Q: What does PBEsol give for palladium nickel silicide (PdNiSi₂) in Pmmn (remark: without LO-TO splitting)?
A: The maximum zone-center phonon frequency (no LO-TO splitting) is 418 cm⁻¹.

Q: What does PBE+D3(BJ) give for HfPtSSe₃ in Pm (remark: without LO-TO splitting)?
A: The maximum zone-center phonon frequency (no LO-TO splitting) is 375 cm⁻¹.